DFT results

[HSE06] InSbO4 (space group Cmcm, orthorhombic): D_calc = 5.658 g/cm^3, mean distance to the closest neighbouring atom = 1.902 Å, lattice constant a = 5.845 Å, b lattice parameter = 8.819 Å, length of lattice vector c = 6.845 Å, mean distance d_avg of the 4 nearest atoms from the Sb site = 1.873 Å; vs measured: InSbO4 (monoclinic): density = 6.89 g/cm³